orthorhombic Hf<sub>3</sub>FeN (Cmcm, No. 63) was studied in r²SCAN, where its electronic density of states N(E<sub>F</sub>) with SO coupling equals 0.56 per eV per atom and its cohesive energy including spin-orbit coupling equals 6.37 eV per atom. Within r²SCAN, monoclinic KRu(SO<sub>4</sub>)<sub>2</sub> (C2/m, No. 12) is found to have an energy separation to the next valence band of the same spin of 0.29 eV.